Simulation summary

aqueous [Hg(NH3)2(H2O)3]²⁺, trigonal bipyramidal, singlet by B3LYP-D4/C-PCM with no outer waters → Hg–N(ammine) bond distance 2.118 Å, d_min(Hg–OH2) 2.684 Å, longest Hg–OH2 bond length 2.720 Å
aqueous-phase [Hg(NH₃)(H₂O)₅]2+, singlet with a distorted octahedral ligand arrangement by B3LYP-D4/C-PCM with no outer waters → Hg–N(ammine) bond distance 2.180 Å, d_min(Hg–OH2) 2.286 Å, longest Hg–OH2 bond length 2.575 Å